Simulation summary

With r²SCAN-L, we obtain for tetragonal Mn3Ta5 in P4/mmm, #123 a DOS within ~0.2 eV of EF of 0.333 states/eV per atom.
Calculations on hexagonal HfTe in P6_3/mmc, #194 with OFR2 (remark: doubtful) yield an average vF of 3.703 10⁵ m/s.